At the DD-r2SCAN level, the (N_O–Zn_In) defect complex in bixbyite diindium trioxide (minimum-energy configuration at every charge state) (remark: its two charges lie on unlike sites or axes; not checked against measurements) shows a charge-state transition level (2+/3+) referenced to the VBM of 1.39 eV, a pressure coefficient of ε(+3/+2) − EV of -35 meV/GPa and a pressure coefficient of the (+3/+2) transition level relative to the conduction band, as depth below the CBM of 70 meV/GPa.

According to r2SCAN+rVV10 + spin-orbit coupling, antimony adatom on a single layer of GaSe in vacuum, with no substrate (remark: the same atoms are lower as another defect; such values missed their lab check) has an acceptor ionization energy (−/0) of 2.52 eV, a charge-state transition level (−/0) under the CBM of 0.05 eV and a position of the 0/-1 defect transition level relative to E_vac of -3.54 eV.

According to r2SCAN+rVV10 on r2SCAN geometries, an added Ag atom in organosilicate glass (SiCOH), methyl-to-silicon ratio 2:3 (ensemble mean over amorphous models, lowest-energy site in each) (remark: not checked against measurements; the glass is a bond-switching model; inside a band) has a charge-state transition level (+/2+) referenced to the VBM of -0.99 eV.

At the HSE06 level, the point defect Au_i in ceria (ceric oxide) (remark: a lower state may be missing; spin-orbit coupling matters here, and is left out; less sure for a partly filled d or f shell; r2SCAN misplaces the host's 4f levels; the host's gap may be too narrow; this method missed its lab check) shows a charge-state transition level (+/3+) referenced to the VBM of 1.89 eV, a charge-state transition level (+/3+) under the CBM of 1.74 eV, a charge-state transition level (0/+) referenced to the VBM of 2.97 eV and a donor ionization energy (0/+) of 0.65 eV.

According to DD-r2SCAN, N on O's site in HfO2 (Pca21) (on the O site with 3 Hf neighbours at a mean 2.10 Å, net spin 1 μB at charge +4 and 0 μB at charge +3) (remark: it has rearranged away from the named sites; one charge is never the lowest (negative U)) has a charge-state transition level (3+/4+) referenced to the VBM of 1.31 eV and a charge-state transition level (3+/4+) under the CBM of 5.56 eV.

At the DD-RSH-CAM level, the point defect Cr_Ti in tetragonal lead(II) titanate (remark: less sure for a partly filled d or f shell; a charge may not be stable; this method missed its lab check) shows a charge-state transition level (0/+) referenced to the VBM of 0.08 eV.

According to DD-r2SCAN, the point defect Ag_In in zinc-blende indium monophosphide (F-43m, #216) (minimum-energy configuration at every charge state) has an acceptor ionization energy (−/0) of 0.38 eV, a pressure coefficient of ε(0/-1) − EV of 0 meV/GPa and a pressure coefficient of the (0/-1) transition level relative to the conduction band, as depth below the CBM of 88 meV/GPa.

According to HSE06, the point defect Ar_i in trigonal lithium metaniobate (remark: the carriers may be the host's own; a lower state may be missing; a less sure level; the host's gap is unsure; the guest may have taken a host atom's site; this method missed its lab check) has a charge-state transition level (0/2+) referenced to the VBM of 1.99 eV and a charge-state transition level (0/2+) under the CBM of 3.14 eV.

According to HSE06, the (Al_Si–H_i) defect complex in β-trisilicon tetranitride (net spin moment: 0 μB for charge 0, 1 μB for charge -1, metastable defect configuration for charge 0) (remark: one charge is never the lowest (negative U)) has an acceptor ionization energy (−/0) of 4.61 eV and a charge-state transition level (−/0) under the CBM of 1.16 eV.

According to DD-r2SCAN, the (Al_Si–O_C) defect complex in 4H-carborundum (minimum-energy configuration at every charge state) (remark: not checked against measurements) has an acceptor ionization energy (−/0) of 3.11 eV, a pressure coefficient of ε(0/-1) − EV of 8 meV/GPa and a pressure coefficient of the (0/-1) transition level relative to the conduction band, as depth below the CBM of -5 meV/GPa.

According to HSE06 on r2SCAN geometries, Ni interstitial in a-Ta3N5 (ensemble mean over amorphous models, lowest-energy site in each) (remark: not checked against measurements; a learned potential made the glass) has a charge-state transition level (2+/3+) referenced to the VBM of 0.60 eV and a charge-state transition level (+/2+) referenced to the VBM of 1.78 eV.

According to DD-r2SCAN, the (Ti_Hf–H_i) defect complex in hafnium(IV) silicate (HfSiO4) (I41/amd, #141) (minimum-energy configuration at every charge state) (remark: the pair may not be bound; not checked against measurements) has a charge-state transition level (2−/0) referenced to the VBM of 6.09 eV, a pressure coefficient of ε(0/-2) − EV of 7 meV/GPa and a pressure coefficient of the (0/-2) transition level relative to the conduction band, as depth below the CBM of 17 meV/GPa.

According to HSE06, the point defect Pb_Cd in Cd1 Mg3 Te4 (P-43m, #215) (chemically ordered alloy) (remark: spin-orbit coupling matters here, and is left out; the host's gap may be too narrow) has a charge-state transition level (0/+) referenced to the VBM of 0.78 eV and a donor ionization energy (0/+) of 1.98 eV.

At the DD-r2SCAN level, the (Hf_La–Sr_La) defect complex in hexagonal lanthanum sesquioxide (minimum-energy configuration at every charge state) (remark: not checked against measurements) shows a charge-state transition level (2−/−) referenced to the VBM of 5.56 eV.

At the r2SCAN+rVV10 + spin-orbit coupling level, F substituting for Te in free-standing monolayer GaTe (remark: such values missed their lab check) shows a charge-state transition level (0/+) referenced to the VBM of 0.70 eV, a donor ionization energy (0/+) of 1.01 eV, a position of the +1/0 defect transition level relative to E_vac of -4.71 eV, an acceptor ionization energy (−/0) of 1.02 eV, a charge-state transition level (−/0) under the CBM of 0.69 eV and a position of the 0/-1 defect transition level relative to E_vac of -4.39 eV.

According to DD-RSH-CAM, the point defect Ag_i in B-diniobium pentoxide (remark: a lower state may be missing; less sure for a partly filled d or f shell; a charge may not be stable; this method missed its lab check) has a charge-state transition level (2+/3+) referenced to the VBM of 1.47 eV, a charge-state transition level (2+/3+) under the CBM of 3.35 eV, a charge-state transition level (+/2+) referenced to the VBM of 1.68 eV and a charge-state transition level (+/2+) under the CBM of 3.14 eV.